Calculated properties

Formula; Space group; Functional; Result
Al₅Zn₁₂Ca₂; #166; r2SCAN meta-GGA; "elastic stiffness constant C11 140 GPa; elastic stiffness constant C12 40.2 GPa; elastic stiffness constant C13 47.0 GPa; elastic stiffness constant C33 148 GPa; elastic stiffness constant C44 40.9 GPa; elastic stiffness constant C14 -0.1 GPa"
Sn₂ZnPtBa; #129; r2SCAN meta-GGA; "Zn NQCC (absolute value) 9.60 MHz; maximum zinc nuclear quadrupole resonance (NQR) frequency 2.88 MHz"
Co₂FeY₂; #71; r2SCAN meta-GGA; magnetization M 0.00 μB per atom
Fe₈NbZr₃; #160; r2SCAN meta-GGA; "Drude plasma energy ħΩ_p 3.28 eV; Fermi velocity vF (rms) 2.99 ×10⁵ m/s; interconnect figure of merit ρλ 14.5 ×10⁻¹⁶ Ω m²; lowest Drude plasma frequency 3.05 eV; maximum Drude plasma frequency 3.39 eV; resistivity–mean free path product along the best axis 13.5 ×10⁻¹⁶ Ω m²"
Bi₃O₁₄P₃; #5; r2SCAN meta-GGA; "Bi 6s orbital occupancy per atom 1.9; centroid of the occupied Bi 6s PDOS (E_VBM = 0) -7.80 eV; Bi 6p orbital occupancy per atom 1.2; centroid of the occupied Bi 6p PDOS (E_VBM = 0) -4.36 eV; P 3p orbital occupancy per atom 1.0; centroid of the occupied P 3p PDOS (E_VBM = 0) -5.01 eV"
PdRh₂Hf₃; #65; r2SCAN meta-GGA; "Drude plasma energy ħΩ_p 5.56 eV; Fermi velocity vF (rms) 4.89 ×10⁵ m/s; interconnect figure of merit ρλ 8.22 ×10⁻¹⁶ Ω m²; lowest Drude plasma frequency 5.06 eV; maximum Drude plasma frequency 5.87 eV; resistivity–mean free path product along the best axis 7.36 ×10⁻¹⁶ Ω m²"
InSb2Se3; P-3m1; r2SCAN+rVV10; "K/μ 2.84; P-wave velocity VP 2.81 km s⁻¹; transverse wave speed cT 1.37 km s⁻¹; Debye sound velocity vD 1.54 km s⁻¹; ΘD 152 K; minimal lattice thermal conductivity (k_min) 0.34 W/m·K"
SnNbNi₂; #194; r2SCAN meta-GGA; DOS(EF) 0.69 per eV per atom
IrNi₃Hf₂Si₄; #115; r2SCAN meta-GGA; "hafnium 5d density of states at the Fermi energy per eV per hafnium atom 0.50; nickel 3d density of states at the Fermi energy per eV per nickel atom 0.25; iridium 5d density of states at the Fermi energy per eV per iridium atom 0.37; silicon 3p density of states at the Fermi energy per eV per silicon atom 0.14"
Cs2TlZn3F12; R-3m; r2SCAN meta-GGA; atomic volume 16.3 Å^3/atom
BiAg₂BaP; #129; HSE06 hybrid DFT; calculated band gap Eg 0.00 eV
Ga₃PuB₄O₁₂; #5; r2SCAN meta-GGA; E_form -2.54 eV per atom
AlSr₃N₃; #176; r2SCAN meta-GGA; electron effective mass 0.25 m₀
MnIrCuGa; F-43m; r2SCAN meta-GGA; "reflectance trough wavelength 700 nm; R_min at the reflectivity dip 53 %"
BaCu8P4; I4/m; r2SCAN meta-GGA; "spectral reflectance R(λ) at 450 nm 41 %; spectral reflectance R(λ) at 550 nm 39 %; spectral reflectance R(λ) at 633 nm 37 %; spectral reflectance R(λ) at 650 nm 37 %"
Cu₂Pd₆Ti; #12; r2SCAN meta-GGA; "spectral reflectance R(λ) at 450 nm 62 %; spectral reflectance R(λ) at 550 nm 63 %; spectral reflectance R(λ) at 633 nm 67 %; spectral reflectance R(λ) at 650 nm 68 %"